According to GW (G0W0 from PBE), vacancy-ordered double perovskite Cs2TeCl6 in Fm-3m (+2% biaxial strain in the (001) plane) has a calculated Eg (direct) of 4.511 eV.